Computed values

Compound & Symmetry & Case & Functional & Result \\
\hline
NbZn2 & Fd-3m, cubic & - & optB88-vdW & lowest q = 0 optical phonon frequency ν_opt (minus sign if imaginary) 83.71 cm^-1 \\
rock-salt TiN & Fm-3m, cubic & -0.75% biaxial strain in the (001) plane & PET-OMat-S (machine-learned potential) & lowest q = 0 optical phonon frequency ν_opt (minus sign if imaginary) 475.4 cm^-1 \\
ordered Mg0.5Zn0.5O & P3m1, trigonal & at 3 GPa & DFT-PBEsol & lowest q = 0 optical phonon frequency ν_opt (minus sign if imaginary) 130.5 cm^-1; average high-frequency dielectric constant 3.771 \\
CdNiCl4 & C2/m, monoclinic & +2.4% uniaxial strain along [010], other dimensions held & rVV10 & lowest q = 0 optical phonon frequency ν_opt (minus sign if imaginary) 72.70 cm^-1 \\
BaCaZr2O6 & Amm2, orthorhombic & - & SevenNet-l3i5 (machine-learned potential) & lowest q = 0 optical phonon frequency ν_opt (minus sign if imaginary) -93.75 cm^-1 \\
ordered Sn0.25Si0.25Ge0.5 & I-42d, tetragonal & - & PET-MAD-S 1.6 (machine-learned potential) & lowest q = 0 optical phonon frequency ν_opt (minus sign if imaginary) 72.82 cm^-1 \\
ordered InP0.5As0.5 & P3m1, trigonal & -1% uniaxial strain along [0001] & GFN1-xTB (tight binding) & lowest q = 0 optical phonon frequency ν_opt (minus sign if imaginary) 29.52 cm^-1 \\
Ga2Al5BN8 & P3m1, trigonal & - & MACE-MPA-0 (machine-learned potential) & lowest q = 0 optical phonon frequency ν_opt (minus sign if imaginary) 45.38 cm^-1 \\
Li2FeO2 & P-3m1, trigonal & - & MACE-MPA-0 (machine-learned potential) & lowest q = 0 optical phonon frequency ν_opt (minus sign if imaginary) 184.3 cm^-1 \\
wurtzite InP & P63mc & +1.6% uniaxial strain along [1-100], other dimensions held & GFN1-xTB (tight binding) & lowest q = 0 optical phonon frequency ν_opt (minus sign if imaginary) 47.66 cm^-1 \\
cubic perovskite CsCaF3 & Pm-3m, cubic & - & DFT-PBE & lowest q = 0 optical phonon frequency ν_opt (minus sign if imaginary) 82.95 cm^-1; average high-frequency dielectric constant 2.309; mean long-wavelength refractive index 1.520; linear birefringence (e-ray index minus o-ray index) 0.000 \\
Rh3Si2 & P-3m1, trigonal & -2% biaxial strain in the (0001) plane & MACE-MPA-0 (machine-learned potential) & lowest q = 0 optical phonon frequency ν_opt (minus sign if imaginary) 176.9 cm^-1 \\